Computed values

NaAu3TiTe4 (space group P-43m, cubic)
functional: MS1
heat of formation: -0.5 eV per atom

EuFeCoP2 (space group I-4m2, tetragonal)
functional: DFT-PBEsol
elastic stiffness c13: 73.59 GPa
elastic stiffness c33: 83.05 GPa
elastic stiffness c44: 79.04 GPa
highest spin moment of any atom: 6.665 μB
Poisson's ratio (Voigt–Reuss–Hill average): 0.213
isotropic aggregate V_P: 5.172 km/s

BaZn2 (space group P6/mmm)
functional: DFT (r2SCAN)
crystallographic density D_x: 5.268 g cm⁻³
average distance from each atom to its closest neighbor: 2.957 Å
lattice parameter a: 4.644 Å
c-axis length: 4.525 Å
mean distance between the zinc site and the 10 closest atoms: 3.362 Å

CdZn3Te4 (space group Pm, monoclinic)
functional: DFT-PBEsol
remark: doubtful
static ε_r: 11